Calculated properties

Crystal & Symmetry & System & Functional & Remark & Result \\
\hline
ordered Hf$_{0.5}$Zr$_{0.5}$O$_{2}$ & Pc, No. 7 & hafnium-site tungsten neighboring the oxygen self-interstitial ($\mathrm{W_{Hf}}$–$\mathrm{O_{i}}$), polar orthorhombic phase, Hf and Zr in alternate (001) planes, charge +1, spin 1/2, about C1 symmetry, nucleus: Hf with 7 O at 2.02 to 2.25 Å, 3.14 Å from the atom with the most spin & PBEsol on HSE06 geometries & this charge is never the stable one & net spin on the atom (in its Voronoi cell) -0.003 electrons \\
m-HfO$_{2}$ & - & hafnium-site barium neighboring the oxygen vacancy ($\mathrm{Ba_{Hf}}$–$\mathrm{V_{O}}$), charge -3, spin 1/2, on the O site with 3 Hf at a mean 2.08 Å, about C1 symmetry, nucleus: Hf with 6 O at 2.02 to 2.32 Å, 3.25 Å from the atom with the most spin & PBEsol on HSE06 geometries & - & net spin on the atom (in its Voronoi cell) 0.082 electrons \\
zinc-blende InP & F-43m & O on P's site next to a vacancy of In, charge -1, spin 1/2, about Cs symmetry, nucleus: In with 4 P at 2.54 to 2.58 Å, 2.55 Å from the atom with the most spin, mean of 2 alike & r2SCAN on HSE06 geometries & - & net spin on the atom (in its Voronoi cell) 0.003 electrons \\
beta-N$_{4}$Si$_{3}$ & - & silicon-site vanadium, charge 0, spin 1/2, about Cs symmetry, nucleus: Si with 4 N at 1.72 to 1.73 Å, 3.08 Å from the atom with the most spin & DD-PBE0 on HSE06 geometries & - & net spin on the atom (in its Voronoi cell) 0.003 electrons \\
m-O$_{2}$Zr & - & oxygen-site carbon neighboring zirconium-site tantalum ($\mathrm{C_{O}}$–$\mathrm{Ta_{Zr}}$), charge 0, spin 1/2, on the O site with 4 Zr at a mean 2.21 Å, about C1 symmetry, nucleus: Zr with 6 O at 2.04 to 2.31 Å and 1 C at 2.25 Å, 2.25 Å from the atom with the most spin & PBEsol on HSE06 geometries & this charge is never the stable one & net spin on the atom (in its Voronoi cell) 0.030 electrons \\
zinc-blende GaP & F-43m, No. 216 & gallium-site silicon neighboring the gallium vacancy ($\mathrm{Si_{Ga}}$–$\mathrm{V_{Ga}}$), charge 0, spin 1, about Cs symmetry, nucleus: P with 4 Ga at 2.36 to 2.38 Å, 3.84 Å from the atom with the most spin, mean of 2 alike & r2SCAN on HSE06 geometries & - & net spin on the atom (in its Voronoi cell) 0.046 electrons \\
Si-I & - & gold substitutional neighboring vanadium in an interstitial position, charge +2, spin 1, about C2v symmetry, nucleus: V with 9 Si at 2.45 to 2.77 Å and 1 Au at 2.75 Å, part of the defect and with the most spin & PBEsol on HSE06 geometries & - & net spin on the atom (in its Voronoi cell) 1.296 electrons \\
cubic AsGa & - & gallium-site iridium ($\mathrm{Ir_{Ga}}$), charge +1, spin 1/2, about C3v symmetry, nucleus: Ga with 4 As at 2.45 to 2.46 Å, 7.02 Å from the atom with the most spin, mean of 3 alike & DD-PBE0 on HSE06 geometries & sensitive to the k-mesh & net spin on the atom (in its Voronoi cell) 0.004 electrons \\
alpha-quartz SiO2 & P3221 & Hf on Si's site next to Hf on Si's site, charge -1, spin 1/2, about C1 symmetry, nucleus: Hf with 4 O at 1.93 to 1.96 Å, part of the defect, 3.04 Å from the atom with the most spin & PBEsol on HSE06 geometries & - & net spin on the atom (in its Voronoi cell) 0.232 electrons \\
zircon-type HfO$_{4}$Si & - & silicon-site phosphorus neighboring hafnium-site titanium ($\mathrm{P_{Si}}$–$\mathrm{Ti_{Hf}}$), charge -3, spin 1, about C1 symmetry, nucleus: Hf with 8 O at 2.11 to 2.35 Å, 3.55 Å from the atom with the most spin & DD-PBE0 on HSE06 geometries & - & net spin on the atom (in its Voronoi cell) 0.004 electrons \\
Ge-I & - & boron substitutional neighboring a sulfur substitutional ($\mathrm{B_{Ge}}$–$\mathrm{S_{Ge}}$), at the measured lattice, charge 0, spin 1/2, about Cs symmetry, nucleus: Ge with 4 Ge at 2.44 to 2.45 Å, 6.1 Å from the atom with the most spin & DD-PBE0 on HSE06 geometries & - & net spin on the atom (in its Voronoi cell) 0.025 electrons \\
C & Fd-3m & vanadium (V, which isn't a vacancy) on C's site, charge -1, spin 1, about Td symmetry, nucleus: C with 3 C at 1.49 Å and 1 V at 1.82 Å, 1.82 Å from the atom with the most spin, mean of 4 alike & r2SCAN on HSE06 geometries & - & net spin on the atom (in its Voronoi cell) 0.015 electrons \\
rock-salt MgO & - & magnesium-site technetium ($\mathrm{Tc_{Mg}}$), charge +2, spin 3/2, about Oh symmetry, nucleus: Tc with 6 O at 2.02 Å, part of the defect and with the most spin & r2SCAN on HSE06 geometries & - & net spin on the atom (in its Voronoi cell) 2.313 electrons \\
wurtzite AlN & P6$_{3}$mc, No. 186 & aluminum-site silver ($\mathrm{Ag_{Al}}$), charge +1, spin 3/2, about C3v symmetry, nucleus: Ag with 4 N at 2.12 to 2.13 Å, part of the defect and with the most spin & DD-PBE0 on HSE06 geometries & - & net spin on the atom (in its Voronoi cell) 0.563 electrons \\
4H-CSi & P6$_{3}$mc, No. 186 & silicon-site beryllium neighboring silicon-site scandium ($\mathrm{Be_{Si}}$–$\mathrm{Sc_{Si}}$), 4H polytype, charge -2, spin 1/2, on the hexagonal site of Si and the quasi-cubic site of Si, about Cs symmetry, nucleus: Si with 4 C at 1.86 to 1.89 Å, 4.5 Å from the atom with the most spin, mean of 2 alike & r2SCAN on HSE06 geometries & - & net spin on the atom (in its Voronoi cell) 0.008 electrons \\
hexagonal La2O3 & P-3m1 & Al on La's site next to a vacancy of O, charge -1, spin 1/2, on the O site with 4 La at a mean 2.39 Å, about Cs symmetry, nucleus: La with 7 O at 2.33 to 2.73 Å, 3.85 Å from the atom with the most spin, mean of 2 alike & PBEsol on HSE06 geometries & - & net spin on the atom (in its Voronoi cell) 0.008 electrons \\
C-type O$_{3}$Y$_{2}$ & - & yttrium-site germanium neighboring yttrium-site silicon ($\mathrm{Ge_{Y}}$–$\mathrm{Si_{Y}}$), charge +1, spin 1/2, on the Y site with 6 O at a mean 2.28 Å and the Y site with 6 O at a mean 2.28 Å, about C1 symmetry, nucleus: Y with 6 O at 2.25 to 2.37 Å, 3.79 Å from the atom with the most spin & HSE & this charge is never the stable one & net spin on the atom (in its Voronoi cell) 0.006 electrons; net s spin on the atom (in its PAW sphere) 0.001 electrons; net p spin on the atom (in its PAW sphere) 0.004 electrons; net d spin on the atom (in its PAW sphere) 0.004 electrons; net f spin on the atom (in its PAW sphere) 0.001 electrons \\
β-Ga$_{2}$O$_{3}$ & C2/m, No. 12 & gallium-site indium neighboring oxygen-site sulfur ($\mathrm{In_{Ga}}$–$\mathrm{S_{O}}$), charge +1, spin 1/2, on the O site with 3 Ga at a mean 1.91 Å and the Ga site with 6 O at a mean 2.00 Å, about C1 symmetry, nucleus: O with 3 Ga at 1.89 to 2.09 Å, 2.39 Å from the atom with the most spin & r2SCAN on HSE06 geometries & this charge is never the stable one & net spin on the atom (in its Voronoi cell) 0.342 electrons \\
zircon (O$_{4}$SiZr) & - & oxygen-site fluorine neighboring the oxygen vacancy ($\mathrm{F_{O}}$–$\mathrm{V_{O}}$), charge -2, spin 1/2, about Cs symmetry, nucleus: Si with 2 O at 1.73 Å and 1 Zr at 2.52 Å, 2.52 Å from the atom with the most spin & DD-PBE0 on HSE06 geometries & - & net spin on the atom (in its Voronoi cell) 0.176 electrons \\
rutile SnO2 & P42/mnm & Al on Sn's site next to Al on Sn's site, charge 0, spin 1, about C1 symmetry, nucleus: Al with 6 O at 1.84 to 2.12 Å, part of the defect, 2.12 Å from the atom with the most spin & r2SCAN on HSE06 geometries & - & net spin on the atom (in its Voronoi cell) -0.015 electrons \\
sinoite (N$_{2}$OSi$_{2}$) & - & nitrogen-site carbon neighboring nitrogen-site carbon ($\mathrm{C_{N}}$–$\mathrm{C_{N}}$), charge -1, spin 1/2, about C1 symmetry, nucleus: Si with 1 O at 1.63 Å, 2 N at 1.73 to 1.74 Å and 1 C at 1.78 Å, 1.78 Å from the atom with the most spin & r2SCAN on HSE06 geometries & - & net spin on the atom (in its Voronoi cell) 0.016 electrons \\
α-GaN & - & gallium-site boron neighboring gallium-site manganese ($\mathrm{B_{Ga}}$–$\mathrm{Mn_{Ga}}$), charge +2, spin 1, about Cs symmetry, nucleus: Mn with 4 N at 1.69 to 1.85 Å, part of the defect and with the most spin & PBEsol on HSE06 geometries & - & net spin on the atom (in its Voronoi cell) 1.739 electrons \\
rutile GeO2 & P42/mnm & Cu on Ge's site, charge -2, spin 1/2, about C2h symmetry, nucleus: Ge with 6 O at 1.83 to 1.96 Å, 3.38 Å from the atom with the most spin, mean of 2 alike & PBEsol on HSE06 geometries & - & net spin on the atom (in its Voronoi cell) 0.002 electrons \\